Computed values

Compound & Symmetry & Case & Method & Remark & Result & expt. \\
\hline
PdNi3Ga3Al & R3 & neutral Ga-on-Pd antisite, 32-atom cell, from the pure elements & LDA & doubtful: it includes the strain energy of another functional's geometry & formation enthalpy 1.4 eV & - \\
ScTa2Ga4 & I4/mmm & (101) surface, 12.6 Å film & r2SCAN & - & E$_{vac}$ − E$_{F}$ 4.6 eV & - \\
Ag & Fm-3m & (311) surface, 12.2 Å film & r2SCAN & - & γ$_{surf}$ 1.0 J/m2 & Ag (Fm-3m): mean surface energy = 1.12 J/m² (at the melting point) \\
PdNi4In & F-43m & Pb substituting for In, 1 in 4 & HISS & - & near-Fermi-level density of states (DOS, window half-width ≈ 0.4 eV) 0.555 states/eV per atom & - \\
MgCuP & F-43m & neutral $\mathrm{Cu_{Mg}}$, supercell size: 24 atoms, reference: pure elements & PBEsol & - & formation enthalpy 1.1 eV & - \\
Sc$_{2}$RuBi & P4/mmm & $\mathrm{Zr_{Sc}}$, site fraction 1/16 & MACE-MPA-0 (machine-learned potential) & - & substitution energy 0.3 eV & - \\
Hf$_{2}$ZrV$_{2}$Se$_{10}$ & C2/m & atomically thin sheet, 1 ML & BEEF-vdW & doubtful: it includes the strain energy of another functional's geometry & formation energy from the elements -1.0 eV atom⁻¹ & - \\
HfTi4C5 & C2/m & neutral Ti vacancy (site 2 of 2), 30-atom cell & r2SCAN & - & near-Fermi-level density of states (DOS, window half-width ≈ 0.4 eV) 0.260 states/eV per atom & - \\
MgCdTe2 & R3m & Ga substituting for Mg (site 1 of 2), 1 in 8 & DD-r²SCANH & doubtful & net spin magnetisation per cell 0.500 Bohr magnetons; highest spin moment of any atom 0.130 Bohr magnetons & - \\
ScCoCuSn & F-43m & neutral $\mathrm{V_{Sc}}$, 32-atom supercell & r2SCAN & - & average outward displacement of the defect's nearest neighbors -0.565 Å; maximum atomic displacement in the host lattice 1.131 Å & - \\
Si6CSn4Ge & P1 & As substituting for Sn (site 2 of 4), 1 in 12 & r2SCAN & - & a 5.632 Å; b-axis lattice constant 6.865 Å; lattice parameter c 7.974 Å; mean distance between the dopant and its 4 nearest neighbours 2.527 Å; volume change per atom -1.036 % & - \\
Mg$_{4}$Au$_{5}$Al & P4/mmm & (110) facet, film 9.2 angstroms in thickness & r2SCAN & - & γ$_{surf}$ 0.9 J/m2 & - \\
V$_{3}$W$_{3}$Mo$_{2}$ & Immm & (100) facet, film 4.6 angstroms in thickness & r²SCAN+rVV10+SOC & - & γ$_{surf}$ 4.0 J/m2 & - \\
YSc$_{3}$C$_{2}$S$_{2}$ & P3m1 & neutral $\mathrm{V_{S}}$ (next to 6 Sc), 32-atom supercell & PBEsol & - & near-Fermi-level density of states (DOS, window half-width ≈ 0.4 eV) 0.241 states/eV per atom & - \\
InSnSe$_{3}$ & P-1 & (001) facet, film 14.4 angstroms in thickness & HSE06 & doubtful: it includes the strain energy of another functional's geometry & γ$_{surf}$ 0.3 J/m2 & - \\
TaCo$_{2}$ & Fd-3m & $\mathrm{Mn_{Ta}}$, 25% Mn-doped & PBEsol+DMFT & - & largest persistent d-electron local moment in the paramagnet 3.111 Bohr magnetons; largest equal-time local magnetic moment of any d shell 3.375 Bohr magnetons & - \\